Simulation summary

| Compound | Symmetry | Case | Method | Remark | Work function [eV] | measured |
|---|---|---|---|---|---|---|
| monoclinic TiSnSe₄ | P2/m | two-dimensional crystal, 1 layer | PBE+D3(BJ) | - | 5.71 | - |
| LiAuSn | - | slab model of the (101̄0) surface, about 8 Å thick, with Sb for the outermost Sn | PBEsol | doubtful | 4.32 | - |
| monoclinic Fe₃CoPdNi | Cm | (010) facet, 7.2 Å film | r2SCAN | - | 4.59 | - |
| monoclinic PdTa₂S₃Se₃ | Cm | two-dimensional crystal, 1 layer | LDA | doubtful | 5.66 | - |
| ordered Ta₀.₅Nb₀.₅Tc | - | slab model of the (110) surface, about 9 Å thick | r2SCAN | - | 4.62 | - |
| tetragonal RbZrFeAs₂ | I4̄m2 | (100) facet, 8.4 Å film | WC | - | 3.07 | - |
| fcc silver | - | (111) facet, 7.2 Å film | PBE | - | 4.50 | work function = 4.5 eV (single crystal, (111) face, 298 K, UPS secondary electron cutoff) |
| MoAl12 | Im-3 | (001) surface, 3.8 Å film | r2SCAN | - | 4.23 | - |
| Ge₄H | - | two-dimensional crystal, with Cl for the outermost H | PBE | - | 5.90 | - |
| orthorhombic iron diantimonide | Pnnm | (010) facet, 6.4 Å film | r2SCAN | doubtful | 4.83 | - |
| PtSSe | - | P-on-S substitution (P(S)) in a sheet, 1 in 12 | PBEsol | doubtful | 5.70 | - |
| TiNbMo2 | Imm2 | (010) surface, 6.6 Å film | PBE | - | 4.53 | - |
| orthorhombic PdNi₂ | Immm | (100) facet, 4.0 Å film | BLYP | - | 3.94 | - |
| tetragonal CeMn₂Ge₂ | I4/mmm | (100) facet, 7.9 Å film | PBEsol | doubtful | 3.97 | - |
| rhombohedral RuRh | R3̄m | (112̄0) facet, 4.0 Å film | r2SCAN | - | 4.38 | - |
| rhombohedral GeSb₂SeTe₃ | R3m | two-dimensional crystal, 2 layers | rVV10 | doubtful | 4.22 | - |